| crystal | symmetry | system | method | remark | result |
|---|---|---|---|---|---|
| UFe4C4 | I4/m | - | GGA-PBEsol | doubtful | density of states within about 0.2 eV of the Fermi energy 0.979 states/eV per atom |
| Sr3C | Cmme | at 1 GPa | HSE06 hybrid DFT | - | density of states within about 0.2 eV of the Fermi energy 0.702 states/eV per atom |
| MnGa2Al6 | P-62m | -1% uniaxial strain along [0001] | mBEEF | - | density of states within about 0.2 eV of the Fermi energy 0.287 states/eV per atom; E(ε) − E(0) 0.079 meV per atom; axial stress under uniaxial loading (tensile positive) -0.911 GPa |
| delafossite PdCoO2 | - | - | DFT-LDA | - | density of states within about 0.2 eV of the Fermi energy 0.210 states/eV per atom; average Fermi velocity 4.191 10⁵ m/s |
| MnCo7 | Fm-3m, #225 | (001) biaxial strain, ε = +2% | WC | - | density of states within about 0.2 eV of the Fermi energy 1.461 states/eV per atom; spin polarization near E_F -23.18 %; maximum site-projected spin moment 2.151 μB |
| Ti4InN2S | P-6m2, #187 | (11-20) biaxial strain, ε = -2.4% | GGA-PBEsol | - | density of states within about 0.2 eV of the Fermi energy 0.488 states/eV per atom; E(ε) − E(0) 16.77 meV per atom; ⟨σ_∥⟩ (tension positive) -8.924 GPa |
| Mn2Fe3Sn3 | Pmmm, #47 | lattice fixed to that of Mn2Fe3Ga3 | r2SCAN meta-GGA | - | density of states within about 0.2 eV of the Fermi energy 0.532 states/eV per atom; spin polarization near E_F -12.79 %; maximum site-projected spin moment 2.992 μB |
| ZnV2S6 | C2/m, #12 | - | r²SCAN+D3(BJ) | doubtful | density of states within about 0.2 eV of the Fermi energy 0.483 states/eV per atom |